Calculated properties

TaIr₂Cu [I4/mmm], +1.6% biaxial strain in the (001) plane by HSE06 => lowest Γ-point phonon frequency excluding acoustic modes (imaginary reported as negative) 140.0 cm^-1
ScTaMo₄ [F4̄3m] by PBEsol => lowest Γ-point phonon frequency excluding acoustic modes (imaginary reported as negative) 134.5 cm^-1, λ_ep 0.294, electronic MFP λ_e (T = 300 K) 10.17 nm
Na₂Pb₂S₃ [C2/m] by r²SCAN => lowest Γ-point phonon frequency excluding acoustic modes (imaginary reported as negative) 29.68 cm^-1, mean clamped-ion dielectric constant 5.898, directionally averaged long-wavelength refractive index 2.429
Nb₃Ir [Pm3̄n], +1% biaxial strain in the (001) plane by HSE06 => lowest Γ-point phonon frequency excluding acoustic modes (imaginary reported as negative) 118.5 cm^-1